r²SCAN+rVV10 gives BeCl5RbSn (No. 15) an electron DOS mass mde of 1.6 m₀, a conduction band effective density of states Nc at 300 K of 5.1e+19 cm⁻³, an energy of the next conduction band above the lowest one of 0.16 eV, a hole effective mass of 1.2 m₀, a hole density-of-states effective mass of 1.4 m₀ and an effective density of states in the valence band at 300 K of 4e+19 cm⁻³.

r²SCAN+rVV10 gives BrK3O (No. 127) an electron DOS mass mde of 0.39 m₀, a conduction band effective density of states Nc at 300 K of 6.1e+18 cm⁻³, an energy of the next conduction band above the lowest one of 1.52 eV, a hole effective mass of 1.9 m₀, a hole density-of-states effective mass of 5.5 m₀ and an effective density of states in the valence band at 300 K of 3.3e+20 cm⁻³.

r2SCAN meta-GGA gives Ag2CaO4 (No. 88) an electron DOS mass mde of 2.3 m₀, a conduction band effective density of states Nc at 300 K of 8.5e+19 cm⁻³, an energy of the next conduction band above the lowest one of 0.73 eV, a hole effective mass of 4.5 m₀, a hole density-of-states effective mass of 15 m₀ and an effective density of states in the valence band at 300 K of 1.4e+21 cm⁻³.

r2SCAN meta-GGA predicts that Al4La4O15SrTi (No. 51) has an electron DOS mass mde of 2.7 m₀, a conduction band effective density of states Nc at 300 K of 1.1e+20 cm⁻³, an energy of the next conduction band above the lowest one of 0.02 eV, a hole effective mass of 2.5 m₀, a hole density-of-states effective mass of 4.9 m₀ and an effective density of states in the valence band at 300 K of 2.7e+20 cm⁻³.

r2SCAN meta-GGA predicts that CdCl6Li2Mg (No. 146) has an electron DOS mass mde of 0.57 m₀, a conduction band effective density of states Nc at 300 K of 1.1e+19 cm⁻³, an energy of the next conduction band above the lowest one of 2.65 eV, a hole effective mass of 3.6 m₀, a hole density-of-states effective mass of 9.1 m₀ and an effective density of states in the valence band at 300 K of 6.9e+20 cm⁻³.

r²SCAN+rVV10 gives BaMnSrTe3 (No. 63) an electron DOS mass mde of 0.54 m₀, a conduction band effective density of states Nc at 300 K of 9.9e+18 cm⁻³, an energy difference from the first conduction band to the next with the same spin of 0.30 eV, a hole effective mass of 2.7 m₀, a hole density-of-states effective mass of 3.4 m₀ and an effective density of states in the valence band at 300 K of 1.6e+20 cm⁻³.

r2SCAN meta-GGA gives INaO6V (No. 149) an electron DOS mass mde of 11 m₀, a conduction band effective density of states Nc at 300 K of 8.9e+20 cm⁻³, an energy difference from the first conduction band to the next with the same spin of 0.13 eV, a hole effective mass of 4.9 m₀, a hole density-of-states effective mass of 5.0 m₀ and an effective density of states in the valence band at 300 K of 2.8e+20 cm⁻³.

r²SCAN+U predicts that AgMnO8S2 (No. 12) has an electron DOS mass mde of 8.1 m₀, a conduction band effective density of states Nc at 300 K of 5.7e+20 cm⁻³, an energy difference from the first conduction band to the next with the same spin of 2.51 eV, a hole effective mass of 3.9 m₀, a hole density-of-states effective mass of 7.8 m₀ and an effective density of states in the valence band at 300 K of 5.4e+20 cm⁻³.

r2SCAN meta-GGA predicts that BaBeNpN3 (P-1) has an electron DOS mass mde of 0.76 m₀, a conduction band effective density of states Nc at 300 K of 1.7e+19 cm⁻³, an energy difference from the first conduction band to the next with the same spin of 0.34 eV, an energy offset to the CBM of the other spin channel of 0.46 eV, a hole effective mass of 8.5 m₀ and a hole density-of-states effective mass of 6.9 m₀.

r2SCAN meta-GGA gives BaF4Hg (No. 15) an electron DOS mass mde of 0.67 m₀, a conduction band effective density of states Nc at 300 K of 1.4e+19 cm⁻³, an energy of the next conduction band above the lowest one of 1.77 eV, a hole effective mass of 5.5 m₀, a hole density-of-states effective mass of 8.3 m₀ and an effective density of states in the valence band at 300 K of 6e+20 cm⁻³.

r²SCAN+rVV10 predicts that Ca2SeAt2 (R-3m) has an electron DOS mass mde of 2.5 m₀, a conduction band effective density of states Nc at 300 K of 9.9e+19 cm⁻³, an energy of the next conduction band above the lowest one of 1.52 eV, a hole effective mass of 0.88 m₀, a hole density-of-states effective mass of 1.6 m₀ and an effective density of states in the valence band at 300 K of 5e+19 cm⁻³.

r2SCAN meta-GGA gives TlReF6 (R-3m) an electron DOS mass mde of 4.7 m₀, a conduction band effective density of states Nc at 300 K of 2.6e+20 cm⁻³, an energy difference from the first conduction band to the next with the same spin of 2.87 eV, an energy offset to the CBM of the other spin channel of 0.85 eV, a hole effective mass of 8.3 m₀ and a hole density-of-states effective mass of 12 m₀.

r2SCAN meta-GGA predicts that CdS2Zn (No. 122) has an electron DOS mass mde of 0.18 m₀, a conduction band effective density of states Nc at 300 K of 1.9e+18 cm⁻³, an energy of the next conduction band above the lowest one of 1.67 eV, a hole effective mass of 0.84 m₀, a hole density-of-states effective mass of 1.6 m₀ and an effective density of states in the valence band at 300 K of 5e+19 cm⁻³.

r²SCAN+rVV10 predicts that C9H11ClN4 (No. 2) has an electron DOS mass mde of 9.9 m₀, a conduction band effective density of states Nc at 300 K of 7.8e+20 cm⁻³, an energy of the next conduction band above the lowest one of 0.22 eV, a hole effective mass of 13 m₀, a hole density-of-states effective mass of 11 m₀ and an effective density of states in the valence band at 300 K of 9.2e+20 cm⁻³.

r2SCAN meta-GGA predicts that Ga2GeS (No. 122) has an electron DOS mass mde of 0.089 m₀, a conduction band effective density of states Nc at 300 K of 6.7e+17 cm⁻³, an energy of the next conduction band above the lowest one of 0.76 eV, a hole effective mass of 0.75 m₀, a hole density-of-states effective mass of 1.8 m₀ and an effective density of states in the valence band at 300 K of 6.3e+19 cm⁻³.

r2SCAN meta-GGA gives P2S6Sr2 (No. 14) an electron DOS mass mde of 2.5 m₀, a conduction band effective density of states Nc at 300 K of 9.7e+19 cm⁻³, an energy of the next conduction band above the lowest one of 0.05 eV, a hole effective mass of 2.3 m₀, a hole density-of-states effective mass of 3.6 m₀ and an effective density of states in the valence band at 300 K of 1.7e+20 cm⁻³.